[RPA, on RPBE's structures] hexagonal W2Nb3Si3C [#193], (10-10)-oriented surface, sites: 2: RPA adsorption energy of CO = -1.32 eV
[RPA, on RPBE's structures] hexagonal Mo2Nb3Ge3C [#193], (10-10)-oriented surface, sites: 2: RPA adsorption energy of CO = -1.26 eV
[RPA, on RPBE's structures] cubic Al4Zn3Pd8Ge [#221], (100)-oriented surface, sites: 1: RPA adsorption energy of CO = -0.78 eV
[RPA, on RPBE's structures] orthorhombic AgPt3 [#65], (110)-oriented surface: RPA adsorption energy of CO = -1.58 eV